Computed values

Task: estimate the r2SCAN shifted to the HSE06 gap result for Ag7NbO24S6 [No. 148].
Answer: n_o(589 nm) 1.86 and refractive index along the c axis at 589 nm 1.87

Task: estimate the r2SCAN+rVV10 shifted to the HSE06 gap result for RbS4SrTa [No. 11].
Answer: refractive index at 589 nm for light polarized nearly perpendicular to the ab plane 2.19, n (E ∥ b, λ = 589 nm) 2.23 and refractive index at 589 nm in a direction 4° from the a axis 2.27

Task: estimate the r2SCAN+U shifted to the HSE06 gap result for CeGdAl2O6 [Imm2].
Answer: refractive index along the a axis at 589 nm 1.98, n (E ∥ b, λ = 589 nm) 1.97 and refractive index along the c axis at 589 nm 2.00

Q: What does r2SCAN+U+rVV10 shifted to the HSE06 gap give for Cl6NpRbV [No. 163]?
A: The n_o(589 nm) is 1.70 and the refractive index along the c axis at 589 nm is 1.65.

Q: What does r2SCAN+rVV10 shifted to the HSE06 gap give for C13H16N2O4 [No. 2]?
A: The real part of the refractive index at 589 nm with the electric field 28° off the b axis is 1.55, the refractive index at 589 nm at 27° to the c axis is 1.83 and the refractive index at 589 nm in a direction 36° from the a axis is 2.42.

Task: estimate the r2SCAN shifted to the HSE06 gap result for Ba4O6Pt [No. 167].
Answer: n_o(589 nm) 2.15 and refractive index along the c axis at 589 nm 2.18

Q: What does r2SCAN+U shifted to the HSE06 gap give for MnO12P4 [No. 15]?
A: The refractive index at 589 nm in a direction 54° from the a axis is 1.85, the n (E ∥ b, λ = 589 nm) is 1.90 and the refractive index at 589 nm at 28° to the c axis is 2.03.

Task: estimate the r2SCAN+rVV10 shifted to the HSE06 gap result for Cs2SSe2Sn [No. 12].
Answer: n (E ∥ b, λ = 589 nm) 2.01, refractive index at 589 nm at 59° to the c axis 2.17 and refractive index at 589 nm in a direction 24° from the a axis 2.24

Q: What does r2SCAN shifted to the HSE06 gap give for LiO4OsRb3 [No. 15]?
A: The n (E ∥ b, λ = 589 nm) is 1.92, the refractive index at 589 nm at 9° to the c axis is 1.94 and the refractive index at 589 nm nearly normal to the bc plane is 2.02.

Task: estimate the r2SCAN shifted to the HSE06 gap result for B2Ba2MgS6 [No. 166].
Answer: n_o(589 nm) 2.44 and refractive index along the c axis at 589 nm 2.04

Task: estimate the r2SCAN shifted to the HSE06 gap + SOC result for At2Zn [No. 137].
Answer: n_o(589 nm) 2.66 and refractive index along the c axis at 589 nm 2.67

Task: estimate the r2SCAN+rVV10 shifted to the HSE06 gap result for Ag2BaCl6K2 [No. 12].
Answer: refractive index at 589 nm at 6° to the c axis 1.68, n (E ∥ b, λ = 589 nm) 1.68 and refractive index at 589 nm nearly normal to the bc plane 1.74

Task: estimate the r2SCAN+rVV10 shifted to the HSE06 gap result for AuGaI2Br2 [P1].
Answer: refractive index at 589 nm at 24° to the c axis 2.03, refractive index at 589 nm in a direction 39° from the a axis 2.13 and real part of the refractive index at 589 nm with the electric field 48° off the b axis 2.31

Task: estimate the r2SCAN shifted to the HSE06 gap result for AmCu2LaO6Sr [No. 107].
Answer: n_o(589 nm) 2.96 and refractive index along the c axis at 589 nm 2.23

Q: What does r2SCAN+rVV10 shifted to the HSE06 gap give for BiBr6CsHg [No. 149]?
A: The n_o(589 nm) is 2.03 and the refractive index along the c axis at 589 nm is 2.01.

Q: What does r2SCAN+U+rVV10 shifted to the HSE06 gap give for CuMn5O12 [No. 12]?
A: The index of refraction at 589 nm for light polarized perpendicular to the ab-plane is 2.47, the n (E ∥ b, λ = 589 nm) is 3.20 and the refractive index along the a axis at 589 nm is 3.31.